First-principles data

| compound | space group | method | interband ε2 (3 eV) | interband ε2 (5 eV) |
|---|---|---|---|---|
| orthorhombic PrNiC2 | No. 38 | DFT-r2SCAN | 10 | 5.6 |